First-principles data

r2SCAN+rVV10 predicts that TlNbO3 (space group R-3) has an elastic constant (C11) of 150 GPa, an elastic constant (C12) of 79.3 GPa, an elastic constant (C13) of 31.6 GPa, an elastic constant (C33) of 30.5 GPa, an elastic constant (C44) of 19.7 GPa and an elastic constant (C14) of 6.2 GPa.
r2SCAN+rVV10 gives Y4Bi2SbAs (space group P2/m) an elastic constant (C44) of 56.7 GPa, an elastic constant (C55) of 56.5 GPa, an elastic constant (C66) of 42.7 GPa, an elastic constant (C15) of -19.0 GPa, an elastic constant (C25) of 19.0 GPa and an elastic constant (C35) of 0.2 GPa.
r²SCAN predicts that Y4Zn3Ga (space group R-3m) has an elastic constant (C11) of 130 GPa, an elastic constant (C12) of 39.4 GPa, an elastic constant (C13) of 31.2 GPa, an elastic constant (C33) of 137 GPa, an elastic constant (C44) of 36.7 GPa and an elastic constant (C14) of -12.1 GPa.
r²SCAN gives Mg7In5 (space group C2/m) an elastic constant (C46) of -3.6 GPa.
r²SCAN gives RhPt6Ga (space group Fmmm) an elastic constant (C44) of 76.4 GPa, an elastic constant (C55) of 38.6 GPa and an elastic constant (C66) of 86.7 GPa.
r²SCAN predicts that ScHfPtZn (space group F-43m) has an elastic constant (C11) of 173 GPa, an elastic constant (C12) of 117 GPa and an elastic constant (C44) of 55.1 GPa.
r²SCAN gives Ba2ScGeO6 (space group Fm-3m) an elastic constant (C11) of 257 GPa, an elastic constant (C12) of 103 GPa and an elastic constant (C44) of 84.1 GPa.
r²SCAN gives La3Mg7Ge4 (space group C2/m) an elastic constant (C46) of 0.5 GPa.